Simulation summary

When P4SeO7 in P-1 (pressure: 2 GPa) is calculated with r2SCAN+D3(BJ) (remark: doubtful), the average electron effective mass is 0.92 m₀. When In4SiO8 in C2/m (pressure: 4 GPa) is calculated with r²SCAN, the average electron effective mass is 0.25 m₀. We ran HSE on Hf5SnN8 in F-43m and found that its average electron effective mass is 0.39 m₀. When Rb4KNaSb2 in P-6m2 is calculated with r2SCAN+D4, the average electron effective mass is 0.15 m₀. When thiogallate-type CdAl2S4 is calculated with r²SCAN, the average electron effective mass is 0.29 m₀. When double perovskite Ba2ScNbO6 is calculated with HSE, the average electron effective mass is 0.61 m₀. We ran GGA-PBEsol on YTaO4 in Cmc21 (remark: doubtful) and found that its average electron effective mass is 1.63 m₀. When Hg2Zn3SSe4 in R3m (with the lattice vectors of Cd2Zn3SSe4) is calculated with r²SCAN, the average electron effective mass is 0.06 m₀. When Cd2ZnHgTe4 in Pmm2 is calculated with LDA (remark: doubtful: the gap is so narrow that the bands may be inverted), the average electron effective mass is 0.02 m₀. We ran GGA-PBEsol on Mg2Zn2SeTe3 in P-4m2 and found that its average electron effective mass is 0.14 m₀. When C10H6B2F4N4 in C2/m (pressure: 2 GPa) is calculated with r2SCAN+rVV10, the average electron effective mass is 3.44 m₀. When Na3LiSe4 in Amm2 is calculated with GGA-PBEsol (remark: doubtful), the average electron effective mass is 0.53 m₀. When K2O in P4_2/mnm is calculated with LDA, the average electron effective mass is 0.36 m₀. When YbOCl in R-3m is calculated with rev-vdW-DF2, the average electron effective mass is 1.32 m₀. We ran HSE on rutile SnO2 in P4_2/mnm ((100)-plane biaxial strain: -3%) and found that its average electron effective mass is 0.25 m₀. Experiment gives unstrained SnO2 (P42/mnm) an electron mass of 0.3 m_e (density-of-states). We ran r²SCAN on Sc2In2AlN5 in R-3m (R-3m-ordered, unlike-pair fraction 25%) and found that its average electron effective mass is 0.66 m₀. When Si2SSe3 in C2/m (C2/m order with 50% unlike pairs) is calculated with GLLB-SC, the average electron effective mass is 0.95 m₀. When NaBa4Ta3O12 in Im-3m is calculated with HSE, the average electron effective mass is 0.77 m₀. When ScNbO4 in Cmmm (-0.8% [100] uniaxial strain) is calculated with r²SCAN, the average electron effective mass is 0.89 m₀. We ran r2SCAN+rVV10 on WPbO4 in P2_13 and found that its average electron effective mass is 2.99 m₀. We ran HSE on NaBeAs in P4/nmm (remark: doubtful: two programs disagree under PBEsol) and found that its average electron effective mass is 0.45 m₀. We ran BEEF-vdW on Cu4B4TeSSe6 in P1 and found that its average electron effective mass is 0.31 m₀. We ran r²SCAN on PbCdSe2 in P3m1 and found that its average electron effective mass is 0.25 m₀. When LiBaTeF in P4/nmm is calculated with GGA-PBEsol, the average electron effective mass is 0.48 m₀. When FeC4O4 in Ibam (with the lattice vectors of RuC4O4) is calculated with LDA (remark: doubtful), the average electron effective mass is 6.15 m₀. We ran r2SCAN+D3(BJ) on C14H10Br2 in P21/c and found that its average electron effective mass is 2.68 m₀. We ran GGA-PBEsol on AgC2N3 in Pnma (at 2 GPa) (remark: doubtful) and found that its average electron effective mass is 0.65 m₀. We ran HSE06+D3 on C9H6AuClN3PS3 in P-1 (pressure: 2 GPa) (remark: doubtful: two programs disagree under rVV10) and found that its average electron effective mass is 5.11 m₀. We ran r²SCAN on Hg3Mg5S7Se in P3m1 and found that its average electron effective mass is 0.19 m₀. When Ca2CdPBi in Cmc21 is calculated with r²SCAN, the average electron effective mass is 0.38 m₀. When C12H10P2Te2 in P1 is calculated with rVV10, the average electron effective mass is 2.34 m₀. When AgScSiSe4 in I-4 is calculated with GGA-PBEsol, the average electron effective mass is 0.69 m₀.